Simulation summary

Within r2SCAN+rVV10, CaCdGe2N4 (Pc, monoclinic) is found to have a bulk modulus of 147 GPa.
Within r2SCAN, PtCuAl4 (P4/mmm, tetragonal) is found to have a bulk modulus of 121 GPa.
SrBi2O4 (C2/c, monoclinic) was studied in r2SCAN+U, where its bulk modulus equals 27 GPa.
ScGaHfSe4 (P21/m, monoclinic) was studied in r2SCAN+rVV10, where its bulk modulus equals 32 GPa.
Within r2SCAN, Li2HgSnTe4 (I-4) is found to have a bulk modulus of 25 GPa.
Within r2SCAN, FeSn3 (Cmce, orthorhombic) is found to have a bulk modulus of 58 GPa.
Within r2SCAN, Li2Ga2TiGeO8 (P2221) is found to have a bulk modulus of 167 GPa.
Within r2SCAN, HfNbB4 (Cmcm, orthorhombic) is found to have a bulk modulus of 275 GPa.
Within r2SCAN, Mg3V9O16 (P-4m2, tetragonal) is found to have a bulk modulus of 183 GPa.
Within r2SCAN+rVV10, In23MoSe30S6 (Cm, monoclinic) is found to have a bulk modulus of 34 GPa.
potassium zirconate (K2ZrO3) (Pnma, orthorhombic) was studied in r2SCAN, where its bulk modulus equals 50 GPa.
Rb32AcTi7O31F (P1) was studied in r2SCAN, where its bulk modulus equals 32 GPa.